1. Ca2NbNi3As4 (C222), P substituting for As (site 3 of 3), 1 in 12: PBEsol density of states within about 0.4 eV of the Fermi level 0.486 states/eV per atom
2. MnSn2 (I4/mcm): r2SCAN density of states within about 0.4 eV of the Fermi level 0.587 states/eV per atom, spin polarisation near the Fermi level -36.05 %, largest spin moment on one atom 3.772 μB; vs measured: ordered moment 2.33 μB (tetragonal, for Mn, 4.2 K)
3. Ga3Rh2Sr2 (C2/m), Ir_Rh, 1 in 8: PBEsol (remark: doubtful: the cells may differ in a second way, such as a distortion that only some of them made, so their differences needn't come from the stated change) density of states within about 0.4 eV of the Fermi level 0.436 states/eV per atom
4. Co13Pd (Cm), neutral Va_Co (site 7 of 13), 42-atom cell: PBEsol density of states within about 0.4 eV of the Fermi level 0.996 states/eV per atom, spin polarisation near the Fermi level -54.72 %, net spin moment of the cell 62.77 μB, largest spin moment on one atom 1.786 μB
5. Y8Sn5Bi (I-4), neutral Y vacancy (site 1 of 2), 28-atom cell: r2SCAN+SOC density of states within about 0.4 eV of the Fermi level 0.347 states/eV per atom
6. AuIn2Ni2 (P4/mbm), Hg_In, 1 in 12: TM density of states within about 0.4 eV of the Fermi level 0.550 states/eV per atom
7. Ca2HfSb4Zr (P2/m): PBEsol density of states within about 0.4 eV of the Fermi level 0.276 states/eV per atom
8. Nb10O3Se (Amm2): rVV10 (remark: doubtful) density of states within about 0.4 eV of the Fermi level 0.758 states/eV per atom
9. AuIn2 (Fm-3m), W_Au, 1 in 8: MS-PBEl density of states within about 0.4 eV of the Fermi level 0.381 states/eV per atom
10. As2IrLaPd (P4/nmm), Sn_As (5-fold site), 1 in 16: HSE06 (remark: doubtful: the differences between the cells may be largely numerical noise or rounding) density of states within about 0.4 eV of the Fermi level 0.336 states/eV per atom
11. L10 NiPt (P4/mmm), V substituting for Pt, 1 in 16: r2SCAN+rVV10 (remark: doubtful) density of states within about 0.4 eV of the Fermi level 1.012 states/eV per atom, spin polarisation near the Fermi level -57.56 %, net spin moment of the cell 16.52 μB, largest spin moment on one atom 1.528 μB
12. Ni2In3 (P-3m1), Y substituting for In (6-fold site), 1 in 18: r2SCAN+SOC density of states within about 0.4 eV of the Fermi level 0.340 states/eV per atom
13. CoRu3Si4Y2 (P-4m2): HISS density of states within about 0.4 eV of the Fermi level 0.293 states/eV per atom
14. MnPt3Si4Y2 (P-4m2), neutral Si_Pt (4-fold site), 30-atom cell: r2SCAN+rVV10 density of states within about 0.4 eV of the Fermi level 0.329 states/eV per atom, spin polarisation near the Fermi level -5.10 %, net spin moment of the cell 10.53 μB, largest spin moment on one atom 3.473 μB
15. Pd2Ti (I4/mmm), Lu_Pd, 1 in 18: r2SCAN density of states within about 0.4 eV of the Fermi level 0.533 states/eV per atom
16. Al2CuMo (Cmmm): LDA density of states within about 0.4 eV of the Fermi level 0.398 states/eV per atom